Calculated properties

formula; symmetry; system; functional; ionization energy [eV]
GaF3; R-3c; (01-12) surface; r2SCAN; 10.11
rhombohedral CoCrO3(01-12) slab; R-3, No. 148; -; r2SCAN; 5.32
CsI2Cl5; P-1; (010) surface; r2SCAN+rVV10; 6.70
NiSi(BO3)2; R-3; (10-14) surface; r2SCAN+U; 7.46